{"compound": "GaP", "space_group": "P63mc, no. 186", "system": "wurtzite, uniaxial tension along [0001], all other stress components relaxed", "method": "r2SCAN", "d_min(Ga–P) at peak stress (neighbor pairs of the unstrained lattice) [angstrom]": 2.37, "d_max(Ga–P) at peak stress over pairs that are neighbors at zero strain [angstrom]": 2.74}